crystal; symmetry; system; functional; ionization potential [eV]
BaPdS2; -; (110) film, about 11 Å thick, with Ca for the outermost Ba; HSEsol; 5.1
Ga3As2Sb; Cmc21; (110) surface plane, 4.0 Å film; GGA-PBEsol; 5.4
AsSe2; C2/m; sheet, 2 layers; HSE06+D3; 5.4
Ag2HgSiSe3Te; Cm; (010) surface plane, 8.3 Å film; HISS+SOC; 6.5